Calculated properties

- NiMn2PN4 (Cm): DFT-r2SCAN E$_{form}$ -0.4 eV/atom
- magnesium zinc selenide Mg$_3$ZnSe$_4$ (No. 121): HSEsol E$_{form}$ -1.3 eV/atom